{"formula": "Eu₂PbI₆", "sg": "R-3m, #166", "xc": "r2SCAN+rVV10", "valence band edge splitting ΔEv between spin channels [eV]": 2.37, "opposite-spin CBM relative to the overall CBM [eV]": 0.00}
{"formula": "Fe₄La₂Ra₂O₁₁", "sg": "Cmmm, #65", "xc": "r2SCAN+U", "conduction-band effective mass [mₑ]": 2.10}